DFT results

Q: What does ωB97M-V//ωB97X-D3(BJ) give for gaseous WClBr (name: bromochlorotungsten) (remark: a ground state's spin is unsure; the ion may have a lower form)?
A: The W 5d share of the extra electron's orbital in the relaxed anion is 78 %, the Br 4p share of the extra electron's orbital in the relaxed anion is 10 %, the Cl 3p share of the extra electron's orbital in the relaxed anion is 9 % and the root-mean-square radius of the extra electron's orbital in the relaxed anion is 1.7 Å.

Q: What does LAK on r2SCAN geometries give for an O atom (bonded to 1 Ga and 2 Zn; 3.50 Å from the defect) at an O vacancy (charge +2; the missing O was bonded to 1 Ga and 3 Zn; nearest metals Ga at 2.1 Å, Zn at 2.2 Å, Zn at 2.2 Å, Zn at 2.2 Å and Ga at 3.0 Å) in amorphous Ga-Zn oxide (Ga:Zn = 1:1) (remark: such values missed their lab check; a learned potential made the glass; includes a lasting rearrangement of the glass; the sign means little, as η is near 1)?
A: The quadrupole coupling C_Q of ¹⁷O is 5.18 MHz.

Q: What does r2SCAN give for Re at the Cu(111)/β-Si$_3$N$_4$(0001) coincidence interface (1 solute per 0.50 nm², 9:1 surface unit cell match, twist angle 0°, Si$_3$N$_4$ strain -0.3% and -0.3%) (remark: this method missed its lab check; an idealized interface, with no sites tried inside the Si3N4; the conductor would break within itself first; the fracture surfaces are metastable)?
A: The Rice-Wang change in the work of separation per solute atom (negative if embrittling) (solute on the Cu fracture surface) is 0.57 eV and the change in the work of separation per area (solute on the Cu fracture surface) is 0.18 J/m².

Q: What does ωB97M-V//ωB97X-D3(BJ) give for the gas-phase dissociation AlH3(PH3)⁺ → AlH3⁺ + PH3 (remark: not checked against measurements)?
A: The dissociation energy at 0 K is 1.81 eV.

Task: estimate the r2SCAN+rVV10 result for MoCl5 adsorbed on a full inhibitor layer of butylphosphonic acid (bound by BuPO3H2 → PC4H10O3* + ½ H2; 5.7 per nm²) on clean Ru(0001) (supercell area of 1.57 nm²) (remark: the adsorbed precursor is ionized, so this holds only at about one per cell; the reference layer relaxed to a lower form).
Answer: shortest distance from the molecule's Cl to an inhibitor's H 2.75 Å, height of the precursor's Mo above the undisturbed layer's top heavy atom 1.8 Å and net Bader charge of the adsorbed molecule -0.70 e

Task: estimate the r2SCAN-D4//PBE0-D3(BJ) result for the gas-phase reaction [MoCl5]2 → 2 MoCl5 (remark: not checked against measurements; a ground state's spin is unsure).
Answer: dissociation enthalpy at 298 K 51.9 kJ/mol

Task: estimate the HSE06 result for H at an interstitial site in amorphous In-Ga-Zn oxide (In:Ga:Zn = 4:1:1 at. ratio) (E$_F$ at the CBM, referenced to ½H$_2$) (remark: a learned potential made the glass; not checked against measurements; some of its traps are shallow in r2SCAN, and may ionise in a larger cell).
Answer: standard deviation over sites of the formation energy (charge -1) 0.40 eV

Task: estimate the r2SCAN on r2SCAN+rVV10 cells result for am-Ta$_2$O$_5$ (remark: a learned potential made the glass).
Answer: static dielectric constant 22.33 and electronic dielectric constant 4.35

Task: estimate the scalar-relativistic Hartree-Fock result for the P–Zn pair (neutral atoms, isolated) (lowest-energy state found, with respect to the isolated atoms) (remark: not checked against measurements).
Answer: interaction energy (0.5 Å apart) 878.2 eV, interaction energy (0.6 Å apart) 507.9 eV, interaction energy (0.7 Å apart) 285.9 eV, interaction energy (0.8 Å apart) 165.6 eV, interaction energy (0.9 Å apart) 101.0 eV and interaction energy (1 Å apart) 64.80 eV

Task: estimate the LAK on r2SCAN geometries result for an O atom (bonded to 1 In and 3 Zn; 3.40 Å from the defect) at interstitial H (charge -1; as H on metal; nearest metals Zn at 1.6 Å, Zn at 1.8 Å, Zn at 1.8 Å, Zn at 2.5 Å and Zn at 3.3 Å) in amorphous ternary oxide containing indium and zinc in a mole ratio of 1 to 3 (remark: such values missed their lab check; a learned potential made the glass; usually not the lowest form at this charge).
Answer: quadrupole coupling C_Q of ¹⁷O 2.59 MHz

Q: What does optB86b-vdW on r2SCAN geometries give for Ru on Ta's site in Ta4N3 in I4/mmm (an ordered alloy, the lowest of the inequivalent sites) (remark: not checked against measurements)?
A: The solution energy (against bulk Ru and bulk Ta) is 2.31 eV.

Task: estimate the LAK on r2SCAN geometries result for an O atom (bonded to 4 In; to 3 In without the defect; 2.72 Å from the defect) at interstitial H (charge -1; as H on metal; nearest metals In at 1.9 Å, In at 1.9 Å, In at 2.5 Å, In at 2.8 Å and Zn at 3.3 Å) in amorphous In-Ga-Zn-O (In:Ga:Zn = 5:1:3) (remark: such values missed their lab check; a learned potential made the glass; usually not the lowest form at this charge).
Answer: quadrupole coupling C_Q of ¹⁷O 3.34 MHz

Q: What does rev-vdW-DF2 give for decomposition of adsorbed Al(C2H5)Cl2 to adsorbed AlCl2 and adsorbed C2H5 on Al-terminated θ-CuAl2(001) (remark: this method puts whole depositions too far uphill)?
A: The reaction energy (each species adsorbed separately) is 0.16 eV.

Q: What does DD-PBE0 on HSE06 geometries give for Al on Hf's site in HfO2 in Pca21 (charge 0, spin 1/2, about C1 symmetry, nucleus: Hf with 7 O at 2.04 to 2.27 Å, 3.69 Å from the atom with the most spin) (remark: a lower, rearranged state exists; the electron may be partly the host's own; the isotropic part lacks core polarization)?
A: The isotropic ¹⁷⁷Hf hyperfine coupling a is -4.13 MHz and the axial ¹⁷⁷Hf hyperfine coupling b (A∥ = a + 2b) is 0.12 MHz.

Task: estimate the HSE06 on r2SCAN geometries result for an O atom (bonded to 3 In and 1 Zn; 3.18 Å from the defect) at an O vacancy holding one H (charge +1; as H on metal; the missing O was bonded to 3 In and 1 Zn; nearest metals Zn at 1.9 Å, In at 2.2 Å, In at 2.6 Å, In at 2.7 Å and Zn at 2.7 Å) in amorphous ternary oxide containing indium and zinc in a mole ratio of 1 to 1 (remark: such values missed their lab check; a learned potential made the glass; the sign means little, as η is near 1).
Answer: quadrupole coupling C_Q of ¹⁷O -2.07 MHz

Task: estimate the rev-vdW-DF2 result for the surface reaction Si$_2$* → 2 Si* over the Al-terminated (110) plane of Al$_3$Ti.
Answer: Si-Si distance in the transition state (breaking bond) 3.26 Å, magnitude of the transition state's imaginary frequency (rigid slab) 89 cm-1, net Bader charge on the adsorbate in the transition state -2.57 e and zero-point correction to the forward barrier -0.02 eV

Q: What does HSE06 give for P on Ti's site in rutile TiO2 in P42/mnm (remark: a further charge may be stable; this method missed its lab check)?
A: The highest stable charge is 1 e and the lowest stable charge is 0.00 e.

Task: estimate the RPBE//rev-vdW-DF2 result for AlCl3 adsorbed on Mo(111) (remark: the same calculation in rev-vdW-DF2 missed its lab check).
Answer: adsorption energy (negative if bound) -2.86 eV and formation energy (against Al(s), HCl(g) and H2(g)) -5.75 eV

Q: What does PBEsol on r2SCAN geometries give for the coherent twin boundary on (111) in Cu3Au in Pm-3m (under 3% tensile strain along the plane's normal, counting the work against that constant stress) (remark: not checked against measurements)?
A: The fault energy is 25.5 mJ/m².

Task: estimate the r2SCAN on HSE06 geometries result for Ge on Si's site in alpha-quartz SiO2 in P3221 (charge -1, spin 1/2, about C1 symmetry, nucleus: O with 2 Si at 1.60 to 1.63 Å, 3.29 Å from the atom with the most spin) (remark: a lower, rearranged state exists).
Answer: quadrupole coupling eQVzz/h of ¹⁷O -5.44 MHz and net spin on the atom (in its Voronoi cell) 0.024 electrons

Task: estimate the HSE06 result for an N dangling bond bonded to two Si, close to the interface of Si$_4$O$_5$N$_2$ on (001) Si (4.5 Å from interface 2 on the amorphous Si$_4$O$_5$N$_2$ side) (remark: one site in one model; one charge is only metastable; this method missed its lab check).
Answer: vertical level above valence band of Si (charge 0 to -1) 0.80 eV, relaxation energy after the vertical transition (charge 0 to -1) 1.15 eV and mass-weighted displacement ΔQ between the charge states (0/-1) 1.5 amu^½ Å

Q: What does r2SCAN+rVV10 give for the reaction B-O + NH3 → B-NH2 + H-O of one molecule with one B-O bond in Si$_{28}$B$_6$P$_4$O$_{75}$ model of BPSG with three B and two P for every 14 Si (one typical site, d(B–O) = 1.36 Å, ∠B–O–Si = 127°, attacked B coordination 3 O, leaving O coordination 1 B + 1 Si) (remark: the glass is a bond-switching model)?
A: The zero-point correction to the energy of the molecule beside the bond before it reacts (relative to the free gas and the empty glass) is 0.15 eV, the zero-point correction to the transition-state energy (relative to the free gas and the empty glass) is -0.02 eV and the zero-point correction to the reaction energy (from the free gas and the empty glass) is 0.09 eV.

Task: estimate the harmonic transition-state theory on r2SCAN+rVV10//rev-vdW-DF2 result for the reaction NO* → N* + O* on Ni(111) (remark: the same calculation in rev-vdW-DF2 missed its lab check on barriers).
Answer: log10 of the forward rate constant in s⁻¹ (200 °C) 0.2, log10 of the forward rate constant in s⁻¹ (300 °C) 2.4, log10 of the forward rate constant in s⁻¹ (400 °C) 4.0 and log10 of the backward rate constant in s⁻¹ (300 °C, per site at unit coverages) -8.4

Q: What does r2SCAN-D4//ωB97X-D3(BJ) give for the gas-phase dissociative electron attachment e⁻ + CH2=CMeCOOMe → CH3OC(O)CCH2⁻ + CH3 (parent molecule: methyl methacrylate) (remark: not checked against measurements)?
A: The thermochemical threshold energy at 0 K is 2.39 eV.